Simulation summary

[r2SCAN meta-GGA] Au2TiSe3 (Imm2): harmonic mean of the directional hole effective masses = 0.412 m_0